Task: estimate the PBE0-D3(BJ)//ωB97X-D3(BJ) result for electron-impact ion-pair formation from gas-phase InF(OH) giving In(OH)⁺ and F⁻ (remark: not checked against measurements).
Answer: 0 K thermochemical threshold energy 8.57 eV

Task: estimate the B2GP-PLYP-D3(BJ)//ωB97X-D3(BJ) result for the gas-phase dissociative electron attachment e⁻ + InMe3(OMe2) → InMe3⁻ + Me2O (remark: not checked against measurements).
Answer: 0 K thermochemical threshold energy 0.35 eV

Q: What does ωB97M-V//ωB97X-D3(BJ) give for dissociative electron ionisation of an isolated SiH₂F₂ molecule into SiH₂F⁺, atomic fluorine and 2 outgoing electrons (remark: not checked against measurements)?
A: The 0 K thermochemical threshold energy is 14.77 eV.

Q: What does ωB97M-V//ωB97X-D3(BJ) give for the EI fragmentation SO(OH) + e⁻ → [OH]⁺ + SO + 2e⁻ (gas phase) (remark: not checked against measurements)?
A: The 0 K thermochemical threshold energy is 15.90 eV.

Task: estimate the r2SCAN-D4//ωB97X-D3(BJ) result for the ionizing collision of an electron with a free TaOF molecule producing TaO + F⁺ + 2e (remark: not checked against measurements).
Answer: 0 K thermochemical threshold energy 23.68 eV

Task: estimate the PBE0-D3(BJ)//ωB97X-D3(BJ) result for the gas-phase ion-pair formation e⁻ + WMe4 → WMe3⁺ + CH3⁻ + e⁻ (remark: not checked against measurements; a ground state's spin is unsure).
Answer: 0 K thermochemical threshold energy 9.89 eV

Task: estimate the ωB97M-V//ωB97X-D3(BJ) result for the gas-phase dissociative ionization e⁻ + LaCl2(OMe) → LaCl(OMe) + Cl⁺ + 2 e⁻ (remark: not checked against measurements).
Answer: 0 K thermochemical threshold energy 18.39 eV

Q: What does r2SCAN-D4//ωB97X-D3(BJ) give for the gas-phase dissociative electron attachment e⁻ + Sb(iPr)Cl2 → SbCl2 + iPr⁻ (remark: not checked against measurements)?
A: The 0 K thermochemical threshold energy is 2.45 eV.

Q: What does ωB97M-V//ωB97X-D3(BJ) give for dissociative electron capture by gaseous GaH(AsH₃) to give Ga(AsH₃) + H⁻ (remark: not checked against measurements)?
A: The 0 K thermochemical threshold energy is 2.10 eV.

Task: estimate the ωB97M-V//ωB97X-D3(BJ) result for electron-impact ion-pair formation from gas-phase ScOF giving ScF⁺ and O⁻ (remark: not checked against measurements; unsure, as CCSD(T) disagrees).
Answer: 0 K thermochemical threshold energy 11.56 eV

Task: estimate the PBE0-D3(BJ)//ωB97X-D3(BJ) result for dissociative electron capture by gaseous PtOBr to give PtBr + O⁻ (remark: not checked against measurements; a ground state's spin is unsure).
Answer: 0 K thermochemical threshold energy 2.51 eV

Q: What does PBE0-D3(BJ)//ωB97X-D3(BJ) give for the gas-phase dissociative electron attachment e⁻ + PCl2(NEt2) → PCl2⁻ + NEt2 (remark: not checked against measurements)?
A: The 0 K thermochemical threshold energy is 1.46 eV.

Q: What does r2SCAN-D4//ωB97X-D3(BJ) give for the ionizing collision of an electron with a free SnCl₃(NC₄H₈) molecule producing SnCl₂(NC₄H₈) + Cl⁺ + 2e (ligand: pyrrolidino) (remark: not checked against measurements)?
A: The 0 K thermochemical threshold energy is 16.01 eV.

Task: estimate the ωB97M-V//ωB97X-D3(BJ) result for the gas-phase dissociative electron attachment e⁻ + TaF5(NMe3) → TaF5⁻ + NMe3 (remark: not checked against measurements).
Answer: 0 K thermochemical threshold energy 0.28 eV

Q: What does r2SCAN-D4//ωB97X-D3(BJ) give for the gas-phase dissociative ionization e⁻ + Fe(CO)3(NCMe) → Fe(CO)2(NCMe)⁺ + CO + 2 e⁻ (NCMe: acetonitrile) (remark: not checked against measurements)?
A: The 0 K thermochemical threshold energy is 8.31 eV.

Q: What does r2SCAN-D4//ωB97X-D3(BJ) give for dissociative electron capture by gaseous CCl₂Br₂ to give CCl₂Br + Br⁻ (remark: not checked against measurements)?
A: The 0 K thermochemical threshold energy is -1.24 eV.

Task: estimate the ωB97M-V//ωB97X-D3(BJ) result for the gas-phase dissociative ionization e⁻ + SnCl3(NHtBu) → SnCl3⁺ + NHtBu + 2 e⁻ (remark: not checked against measurements).
Answer: 0 K thermochemical threshold energy 11.56 eV

Q: What does r2SCAN-D4//ωB97X-D3(BJ) give for the gas-phase dissociative ionization e⁻ + IrCp(PMe3) → IrCp⁺ + PMe3 + 2 e⁻ (remark: not checked against measurements)?
A: The 0 K thermochemical threshold energy is 9.66 eV.

Task: estimate the ωB97M-V//ωB97X-D3(BJ) result for the gas-phase ion-pair formation e⁻ + Al(vinyl)3 → Al(vinyl)2⁺ + C2H3⁻ + e⁻ (remark: not checked against measurements).
Answer: 0 K thermochemical threshold energy 9.45 eV

Q: What does PBE0-D3(BJ)//ωB97X-D3(BJ) give for the gas-phase dissociative electron attachment e⁻ + SiMe2(OSiMe3)2 → SiMe2(OSiMe3) + OSiMe3⁻ (parent molecule: octamethyltrisiloxane) (remark: not checked against measurements)?
A: The 0 K thermochemical threshold energy is 3.06 eV.

Task: estimate the CCSD(T)//ωB97X-D3(BJ) result for the gas-phase dissociative ionization e⁻ + SiH2(thf) → SiH2 + THF⁺ + 2 e⁻ (thf: tetrahydrofuran) (remark: not checked against measurements).
Answer: 0 K thermochemical threshold energy 10.33 eV

Q: What does B2GP-PLYP-D3(BJ)//ωB97X-D3(BJ) give for the electron-attachment-induced fragmentation of vapor-phase InF₂I into InF₂⁻ and neutral I (remark: not checked against measurements)?
A: The 0 K thermochemical threshold energy is -0.59 eV.

Task: estimate the CCSD(T)//ωB97X-D3(BJ) result for the EI fragmentation NiCl₂(NH₃) + e⁻ → [NH₃]⁺ + NiCl₂ + 2e⁻ (gas phase) (remark: not checked against measurements).
Answer: 0 K thermochemical threshold energy 11.37 eV

Q: What does r2SCAN-D4//ωB97X-D3(BJ) give for the gas-phase dissociative electron attachment e⁻ + HfCp(OH) → Hf(OH)⁻ + Cp (remark: not checked against measurements)?
A: The 0 K thermochemical threshold energy is 4.15 eV.

Q: What does ωB97M-V//ωB97X-D3(BJ) give for dissociative electron capture by gaseous MoH₅ to give MoH₄ + H⁻ (remark: not checked against measurements)?
A: The 0 K thermochemical threshold energy is 1.31 eV.

Q: What does PBE0-D3(BJ)//ωB97X-D3(BJ) give for the gas-phase dissociative ionization e⁻ + CCl3Br → CCl3 + Br⁺ + 2 e⁻?
A: The 0 K thermochemical threshold energy is 13.88 eV.

Q: What does PBE0-D3(BJ)//ωB97X-D3(BJ) give for the gas-phase dissociative ionization e⁻ + BCl(NMe2)2 → B(NMe2)2 + Cl⁺ + 2 e⁻ (remark: not checked against measurements)?
A: The 0 K thermochemical threshold energy is 18.11 eV.

Q: What does PBE0-D3(BJ)//ωB97X-D3(BJ) give for the gas-phase dissociative electron attachment e⁻ + GeMe3(CH2Ph) → GeMe2(CH2Ph) + CH3⁻ (remark: not checked against measurements)?
A: The 0 K thermochemical threshold energy is 3.38 eV.

Q: What does CCSD(T)//ωB97X-D3(BJ) give for the ionizing collision of an electron with a free CrBr₄ molecule producing CrBr₃ + Br⁺ + 2e (remark: not checked against measurements; some of this molecule's thresholds have a large triples correction)?
A: The 0 K thermochemical threshold energy is 13.71 eV.

Task: estimate the B2GP-PLYP-D3(BJ)//ωB97X-D3(BJ) result for the gas-phase ion-pair formation e⁻ + TiHF → TiF⁺ + H⁻ + e⁻ (remark: not checked against measurements).
Answer: 0 K thermochemical threshold energy 9.14 eV

Task: estimate the ωB97M-V//ωB97X-D3(BJ) result for the gas-phase dissociative ionization e⁻ + AlMe2(nPr) → AlMe2⁺ + nPr + 2 e⁻ (remark: not checked against measurements).
Answer: 0 K thermochemical threshold energy 9.41 eV

Q: What does r2SCAN-D4//ωB97X-D3(BJ) give for the gas-phase ion-pair formation e⁻ + ZnEtBr → ZnEt⁺ + Br⁻ + e⁻ (remark: not checked against measurements)?
A: The 0 K thermochemical threshold energy is 7.85 eV.